DFT results

1. surface obtained by adsorbing 3.1 HF per nm² on the bare (111) face of bixbyite-structured Y2O3, removal of one surface atom as YF3(g), 1.94 nm² cell: r2SCAN+rVV10 (remark: not checked against measurements; an upper bound) lowest-energy removal cost among the sites examined, any ligands taken off the surface 7.41 eV
2. amorphous In-Ga-Zn oxide (In:Ga:Zn = 2:1:1), In atom (bonded to 5 O; 2.70 Å from the defect) at interstitial H (charge -1; as H on metal; nearest metals Ga at 1.6 Å, Zn at 2.4 Å, In at 2.7 Å, In at 3.3 Å and In at 3.3 Å): HSE06 on r2SCAN geometries (remark: such values missed their lab check, which had only other elements; a learned potential made the glass; usually not the lowest form at this charge) ¹¹⁵In nuclear quadrupole coupling constant (C_Q) -258 MHz
3. bare MgO(100), O atom (bonded to C, and to Mg of the surface; O-C 1.24 Å, O-surface Mg 2.10 Å) of intact adsorbed W(CO)6, coverage 0.71 per nm²: r2SCAN on r2SCAN+rVV10 geometries ground-state QTAIM charge of O -1.27 e, QTAIM charge of O in the presence of the core hole, including the hole's charge -0.77 e, core-hole-induced increase in the adsorbate's Bader electron count (overestimates CT) 0.21
4. the aqueous cleavage of the Si-Si bond of Si(OH)2F-SiH3 (a cluster model of silicon) by water, 3 further explicit waters, in pure water, associative path: PBE0-D3(BJ)/SMD//B3LYP-D4 (remark: this method missed its lab check; the change with temperature is unreliable) log10 of the Eyring rate constant per bond (s⁻¹) in pure water at 80 °C -0.5, log10 of the Eyring rate constant per bond (s⁻¹) in pure water at 160 °C 0.4
5. zincblende Si0.5Ge0.5, Ga(Si)–Vac(Si) pair, an ordered alloy, net spin 0 μB at charge -1 and 1 μB at charge -2: DFT (r2SCAN) (remark: the same atoms are lower as another defect; the spin is unsure; the pair isn't bound at some charges) total mass-weighted distortion ΔQ (-1/-2) 1.76 amu^½ Å, maximum atomic displacement between charge states -1 and -2 0.09 angstrom
6. InP (space group F-43m), P vacancy at the intrinsic stacking fault on (111), charge +1, relative to its site in the bulk on the polar fault's lower-energy side: r2SCAN (VASP) (remark: not checked against measurements; the reference site may not be converged; a lower structure may be missing; uncertain by about 0.005 eV from the potential step across the fault) relative energy of the site in a hexagonally stacked layer 0.4 Å from the fault centre towards the anion-terminated face -0.070 eV, segregation energy in a hexagonally stacked layer 3.0 Å from the fault centre towards the cation face -0.036 eV, segregation energy E_seg (negative if favorable) in locally cubic stacking, 3.9 Å from the fault center on the anion-face side -0.037 eV, segregation energy E_seg (negative if favorable) in locally cubic stacking, 10.7 Å from the fault center on the anion-face side -0.026 eV
7. the gas-phase dissociative ionization e⁻ + SnMeCl → SnMe⁺ + Cl + 2 e⁻: ωB97M-V//ωB97X-D3(BJ) (remark: not checked against measurements) 0 K thermochemical threshold energy 10.72 eV
8. amorphous In-Ga-Zn oxide (In:Ga:Zn = 3:2:1), In atom (with a share of the trapped electrons; neighbours O at 2.20, 2.22, 2.23, 2.41 and 2.61 Å; nearest metal Ga at 2.82 Å; 6.3 Å from the defect) at an O vacancy holding one H (charge -1; as H on metal; the missing O was bonded to 3 In and 1 Ga; nearest metals Ga at 2.0 Å, In at 2.3 Å, In at 2.3 Å, In at 2.8 Å and Zn at 3.5 Å): DFT (r2SCAN) (remark: such values missed their lab check, which had only other elements; a learned potential made the glass; it may ionize in a larger cell; metals trap two of the electrons, and in HSE06 such forms are almost never as stable as charge +1; includes a lasting rearrangement of the glass) ¹¹⁵In nuclear quadrupole coupling constant (C_Q) 226 MHz, quadrupolar asymmetry parameter ηQ 0.75
9. isolated system of one neutral indium atom and one neutral xenon atom, lowest electronic state found, head-on collision, by centre-of-mass energy: scalar-relativistic MP2 (remark: not checked against measurements; less sure, as one determinant describes the pair poorly) minimum approach distance at an energy of 1000 eV 0.740 angstrom, minimum approach distance at an energy of 3000 eV 0.532 angstrom
10. N dangling-bond defect (two Si back bonds) near the nitrogen-incorporated SiO2/Si(110) interface, 0.3 Å into the amorphous SiO2 from interface 2, total charge +1, reaction: N-H + H in a bond of the channel → bare N + H2: HSE06 + transition-state theory with a kT/h prefactor (remark: one path at one site in one model; the atom ends bonded to another, not bare; a route with other bond changes is lower; not checked against measurements) log10 of the ZPE-corrected reverse rate constant in s⁻¹ at 125 °C -10.0, log10 of the ZPE-corrected reverse rate constant in s⁻¹ at 400 °C -0.4
11. free-standing (001) slab of tetragonal (P42/nmc) HfO2 with 2 cation layers, indexed on a 3.6 × 3.6 × 5.2 Å cell, with 2 H2O taken up on each face per 25 Å² cell: one-shot HSE06 on r2SCAN+rVV10 orbitals and geometries (remark: not checked against measurements) E_rel of the parent crystal (reference: bulk monoclinic P21/c) 155.5 meV per cation
12. amorphous InGaZnO4 of low density (5.24 g/cm³), In atom (neighbours O at 2.10, 2.14, 2.16, 2.21, 2.32 and 2.33 Å; nearest metal In at 3.09 Å; 4.49 Å from the defect) at an O vacancy holding two H (charge +1; as two H on metals; the missing O was bonded to 2 In and 2 Zn; nearest metals In at 2.0 Å, In at 2.2 Å, Zn at 2.2 Å, Zn at 2.3 Å and Ga at 3.4 Å): LAK on r2SCAN geometries (remark: a learned potential made the glass; the isotropic part lacks core polarization; this form is never the stable one in HSE06) A_iso(¹¹⁵In) -38.4 MHz, principal value of A(¹¹⁵In) with the smallest magnitude -30.5 MHz, ¹¹⁵In A-tensor principal value (middle by absolute value) -41.5 MHz, principal hyperfine parameter Aii of ¹¹⁵In (largest in magnitude) -43.1 MHz
13. gas-phase dissociative electron attachment e⁻ + Mg(NH2)(NEtMe) → Mg(NH2) + NEtMe⁻: CCSD(T)//ωB97X-D3(BJ) (remark: not checked against measurements) 0 K thermochemical threshold energy 2.44 eV
14. the gas-phase ion-pair formation e⁻ + Si(NMe2)2(OEt) → Si(NMe2)2⁺ + OEt⁻ + e⁻: PBE0-D3(BJ)//ωB97X-D3(BJ) (remark: not checked against measurements) 0 K thermochemical threshold energy 8.72 eV
15. Σ = 17 [1-10](223) symmetrical tilt boundary in diamond cubic germanium: hybrid DFT (HSE06) (remark: not checked against measurements; a lower structure may exist; may not be converged; may depend on the cell's size) separation work 1.93 J/m²
16. SiH2Cl on Ni/Si-terminated NiSi(111) with 1.7 preadsorbed CH2CHCH2 per nm², 1.16 nm² cell: r2SCAN+rVV10//rev-vdW-DF2 (remark: the same calculation in rev-vdW-DF2 missed its lab check on clean surfaces) formation energy relative to SiH4(g), HCl(g) and H2(g) -1.90 eV, adsorption energy penalty vs. the clean surface (positive = weaker binding) -0.02 eV
17. undercoordinated O with one Hf neighbor near the interface of amorphous HfO2 on monolayer MoS2, 2.0 Å into the amorphous HfO2 from interface 1, Fermi level at the VBM of monolayer MoS2, against H2 molecules: r2SCAN+rVV10 (remark: one site in one model; not checked against measurements) E_f from the H-passivated site, q = +1 2.45 eV, E_f from the H-passivated site, q = 0 2.72 eV, E_f from the H-passivated site, q = -1 3.30 eV
18. a free-standing (01-12) film of 8 cation layers cut from α (corundum, R-3c) Al2O3, indexed on a 4.8 × 4.8 × 13.0 Å cell, with 1 NH3 taken up on each face per 24 Å² cell: LDA on r2SCAN+rVV10 geometries (remark: not checked against measurements; sensitive to the arrangement of H) magnitude of the vacuum-level offset between the two faces 0.01 eV
19. decomposition of adsorbed CCHCHC to adsorbed CHCHC and adsorbed atomic carbon on the Ir(111) surface: rev-vdW-DF2 length of the breaking C-C bond at the TS 2.13 angstrom, magnitude of the imaginary vibrational wavenumber at the saddle point, slab kept rigid 428 cm⁻¹, transition-state net Bader charge of the adsorbate -0.78 e, ΔE_ZPE‡ for the forward reaction -0.07 eV
20. AlCl3 adsorbed on bare zinc-blende ZnS(110), coverage 0.82 per nm², intact: r2SCAN+rVV10 (remark: this method missed its lab check) adsorption energy with respect to 1/2 Al2Cl6(g) -1.30 eV
21. 4H-SiC(0001), with one H on each top Si atom, after adsorbing 4.1 HF per nm², 0.98 nm² cell: rev-vdW-DF2//r2SCAN+rVV10 (remark: a rebuilt layer, which a real surface needn't reach; on the hexagonally stacked one of this polytype's two terraces; r2SCAN+rVV10 missed its lab check on level shifts) change in the vacuum level from the unmodified surface, with potentials aligned deep in the slab 0.40 eV
22. gaseous GaMe2(dmae), name: (2-dimethylaminoethoxo)dimethylgallium: ωB97X-D3(BJ) ZPE correction 5.951 eV
23. dissociation of adsorbed Co(CH3CH(CH2)NC(CH3)NCH(CH3)CH3) into adsorbed Co and adsorbed CH3CH(CH2)NC(CH3)NCH(CH3)CH3 on Al/Co-terminated CoAl(110): r2SCAN+rVV10//rev-vdW-DF2 (remark: the same calculation in rev-vdW-DF2 missed its lab check; the energy of spin polarization is rev-vdW-DF2's; the program warned about an electronic state; may be too high, as its change with spin is borrowed; the barrier may be far too high, as the path may not begin at the reactant's lowest pose; DFT didn't follow the whole path; the slab's lower magnetic state isn't used) transition-state energy relative to the adsorbed reactant 0.79 eV
24. clean RuAl(110) slab, Ge atom (in ClGe; bonded to Cl, and to 2 Ru of the surface) of reacted GeCl4 (split into ClGe (on Ru) and 3 × Cl (on Al and Ru)), coverage 1.00 per nm²: PBEsol ΔSCF on r2SCAN+rVV10 geometries (remark: its lab check passed, but had no case like this; a 3p hole stands in for the 3d one; other products may be lower) Ge 3d5/2 binding energy (referenced to the Fermi level, calibrated to one measured line) 29.38 eV
25. CNH(ads) → CN(ads) + H(ads) on Si-terminated NbSi2(10-12): r2SCAN+rVV10//rev-vdW-DF2 (remark: not checked against measurements) reaction energy E_rxn, non-interacting separate adsorbates 0.27 eV
26. amorphous GaZnO_x (Ga/Zn = 1/1), Zn atom (bonded to 4 O at 1.93 to 2.06 Å), defect-free, quenched sample 1: LAK on r2SCAN geometries (remark: such values missed their lab check; a learned potential made the glass) C_Q(⁶⁷Zn) -15.6 MHz
27. wurtzite-type ZnO with beryllium substituted on 25% of the cation sites, stress-free, one quasi-random Zn36Be12O48 cell, single domain: DFT (r2SCAN) (remark: not checked against measurements; functionals disagree widely) stress-form piezoelectric constant (e33) 1.00 C m⁻²
28. F-substituted O site in an a-SiO2 stack with TiN(001) electrodes on both sides and 1.7 more O per square nanometre, 2.0 Å from the electrode's outer plane at interface 1, at a site bonded to 2 Si + 1 Ti, 8.6×10¹³ per cm²: DFT (r2SCAN) (remark: one site in one model; not checked against measurements) E_form (EF = electrode Fermi level, μ referenced to molecular F2 and O2) 0.76 eV
29. a-SiCN:H (21 at.% H, Si46N32C26H28), one CO molecule, at one cell's lowest site, centred 2.65 Å from the nearest atom of the undisturbed glass, closest contact C to H 2.53 Å, at rest: r2SCAN+rVV10 (remark: the glass is a bond-switching model; for the intact gas, which may also react with the glass) highest harmonic normal-mode frequency of the gas species with the glass network fixed 2180 cm⁻¹, 2nd highest harmonic vibrational wavenumber of the guest in the rigid glass 100 cm⁻¹, 3rd highest harmonic frequency of the guest (host atoms fixed) 80 cm⁻¹, harmonic wavenumber ν̃ of the 4th highest guest mode in a rigid glass matrix 60 cm⁻¹, harmonic wavenumber ν̃ of the 5th highest guest mode in a rigid glass matrix 50 cm⁻¹
30. decomposition of adsorbed CH2C(O)CHC(C)O to adsorbed CH2C(O)CHCO and adsorbed atomic carbon on the Ru(0001) surface: r2SCAN+rVV10//rev-vdW-DF2 (remark: the same calculation in rev-vdW-DF2 missed its lab check) transition-state energy relative to the adsorbed reactant 0.94 eV
31. InAs (indium arsenide), Co(In): DD-RSH-CAM (remark: a further charge may be stable; this method missed its lab check) maximum stable charge state 0.00 e, lowest stable net charge -1 e
32. gaseous C2H5Cl, name: chloroethane: ωB97X-D3(BJ) smallest carbon-hydrogen bond distance 1.089 angstrom, longest C–H bond length 1.094 angstrom, C–C interatomic distance 1.515 angstrom, r(C–Cl) 1.789 angstrom